Simulation summary

The (11-20) surface of RhCoPt2 in R-3m (9.4 Å film) was studied in DFT-LDA, where its work function equals 4.95 eV.
Within MS-PBEl, the (0001) surface plane of rhombohedral PtPd3Bi8 in R-3 (11.7-Å-thick slab) is found to have a work function of 3.79 eV.
Within GGA-PBEsol, the (110) surface plane of cubic Ta2NbRu in Fm-3m (13.5-Å-thick slab) is found to have a work function of 4.54 eV.
Within DFT-LDA, the (0001) surface plane of rhombohedral TiZn6 in R-3m (13.8-Å-thick slab) is found to have a work function of 3.01 eV.
Within HISS, the (010) surface plane of orthorhombic Sr2Cu in Pnma (6.4-Å-thick slab) is found to have a work function of 2.79 eV.
Within GGA-PBEsol, the (110) surface plane of tetragonal Rh4Co5 in I4/mmm (10.8-Å-thick slab) is found to have a work function of 4.98 eV.
The (010) surface plane of monoclinic Ba3Zn4Ge2 in C2/m (8.8-Å-thick slab) was studied in GGA-PBEsol, where its work function equals 2.80 eV.
The (010) surface plane of orthorhombic TaCo6Al5 in Cmmm (12.2-Å-thick slab) was studied in r²SCAN (remark: doubtful), where its work function equals 4.84 eV.
Within vdW-DF2, a (11-20)-oriented film of SrNiSi2 (slab thickness of about 10 Å, indexed in the ordered cell, Ni atoms nearest the surface replaced with Ir) is found to have a work function of 3.17 eV.
The (110) surface plane of tetragonal WRu2Al in P4/mmm (8.4-Å-thick slab) was studied in r2SCAN+rVV10, where its work function equals 4.96 eV.
The (100) surface plane of orthorhombic Ta2SnSe4 in Imm2 (8.5-Å-thick slab) was studied in HSE, where its work function equals 4.33 eV.
The (11-20) surface of Pt2NiCuAl6 in P3m1 (8.3 Å film) was studied in GGA-PBEsol, where its work function equals 4.80 eV.
Within rev-vdW-DF2, the (11-20) surface plane of hexagonal Hf2CSe in P6_3/mmc (6.8-Å-thick slab) is found to have a work function of 4.05 eV.
Within DFT-LDA, the (11-20) surface of AgCrTe2 in R-3m (7.9 Å film) is found to have a work function of 5.12 eV.
Within optPBE-vdW, the (001) surface plane of tetragonal IrPt in I4_1/amd (3.9-Å-thick slab) is found to have a work function of 5.95 eV.
The (110) surface plane of tetragonal HfPdNi in I4mm (6.9-Å-thick slab) was studied in mBEEF, where its work function equals 4.32 eV.
Within GGA-PBEsol, the (010) surface of Hf2S3 in C2/m (15.9 Å film) is found to have a work function of 4.06 eV.
Within HSE, a (001) film of Y2Pt6Al (about 12 Å thick (on the ordered crystal's own axes), with Cu for the outermost Pt) is found to have a work function of 3.98 eV.
Within GGA-PBEsol, the (110) surface plane of tetragonal Au5Ag4Zn4 in I4/m (14.2-Å-thick slab) is found to have a work function of 4.13 eV.
The (311) surface of Te in Pm-3m (9.5 Å film) was studied in DFT-LDA, where its work function equals 4.93 eV. Experiment gives Te (A8, P3121) a work function of 4.76 eV (photoelectric).
The (10-10) surface plane of hexagonal CaMgAl in P-62m (6.8-Å-thick slab) was studied in HSE, where its work function equals 2.88 eV.
Within r²SCAN, the (100) surface of MnGe2 in I4/mcm (11.7 Å film) is found to have a work function of 4.63 eV.
Within HSE, the (110) surface plane of cubic MnNiSn in F-43m (4.1-Å-thick slab) is found to have a work function of 4.18 eV.
The (100) surface plane of tetragonal LaPdAuSn2 in P4/nmm (6.9-Å-thick slab) was studied in HSE12, where its work function equals 4.08 eV.
The (101) surface of Ba5Ag in P4/mmm (8.1 Å film) was studied in r2SCAN+SOC, where its work function equals 2.35 eV.
Within r²SCAN, the (11-20) surface plane of rhombohedral CrTi2ZrN4 in R3m (7.6-Å-thick slab) (remark: doubtful) is found to have a work function of 3.42 eV.
Within r2SCAN+SOC, the (111) surface plane of cubic Hf3Si in Pm-3m (9.7-Å-thick slab) is found to have a work function of 4.17 eV.
The (010) surface plane of monoclinic TiV4Cr in C2/m (10.4-Å-thick slab) was studied in HSE, where its work function equals 4.71 eV.
Within HSE06+D3(BJ), an atomically thin sheet of monoclinic ordered Hf0.5Ti0.5Te2 in P2/m (3-layer-thick film) is found to have a work function of 4.83 eV.
A (001)-oriented film of CdSn4Se5 (parent-cubic {100} orientation, thickness of about 15 Å, with replacement of the outermost selenium by sulfur) was studied in GGA-PBEsol, where its work function equals 4.16 eV.
The (10-10) surface plane of hexagonal HfPtAl in P-62m (18.4-Å-thick slab) was studied in r2SCAN+SOC, where its work function equals 4.07 eV.
Within vdW-DF-C09, the (101) surface plane of tetragonal CrRh2 in I4/mmm (12.9-Å-thick slab) is found to have a work function of 4.46 eV.